DFT results

| formula | system | theory | remark | result |
|---|---|---|---|---|
| crystalline Si3Ge (P-4m2) with 7.5×10²⁰ cm⁻³ of Se impurities at 6.25% Ge-site occupancy | ordered-alloy model without spin-orbit coupling, periodic arrangement of neutral dopant atoms, undoped bulk r2SCAN cell dimensions | HSE06 on r²SCAN geometries | not checked against measurements | theoretical undoped host band gap 0.908 eV |
| amorphous-phase ZrF4 | reaction Zr* + 4 F* + 4 Hhfac(g) → Zr vacancy + Zr(hfac)4(g) + 4 HF(g) at a top Zr atom (originally bonded to 6 F), periodic surface cell, 1.39 nm² in area | HSE06-D3(BJ)//r²SCAN+rVV10 | r2SCAN+rVV10 missed its lab check on which materials etch; one site of one small amorphous model | net reaction energy per atom removed 2.33 eV |